Simulation summary

crystal & space group & case & functional & remark & result \\
\hline
Al_i in amorphous W39Si23N38 & - & initially placed in the largest voids and relaxed, averaged over sites & RPBE on r²SCAN geometries & not checked against measurements; a learned potential made the glass; the glass settled further at some sites & solution energy (against bulk Al) -0.59 eV \\
4H-SiC & P63mc & Mn on Si's site, on the hexagonal site of Si, net spin 2 μB at charge +1 and 3 μB at charge 0 & HSE06 + one-dimensional multiphonon theory & other routes probably dominate; such values missed their lab check badly, and real capture can be far faster & direct multiphonon capture cross-section at 300 K (hole capture at charge 0) 3.1e-20 cm²; direct multiphonon capture cross-section at 150 K (hole capture at charge 0) 3.4e-20 cm²; direct multiphonon capture cross-section at 450 K (hole capture at charge 0) 4e-20 cm²; direct multiphonon capture coefficient at 300 K (hole capture at charge 0) 2.9e-13 cm³/s; activation energy of the capture cross-section near 300 K (hole capture at charge 0) 0.01 eV \\